Computed values

* FePd2Al3 (space group P-3m1): MACE-MPA-0 (machine-learned potential) (remark: not the ground state) volume 13 A^3/atom
* ThCr2Si2-type BaRh2As2 (space group I4/mmm): DFT (PBEsol) ΔE_f -0.8 eV atom⁻¹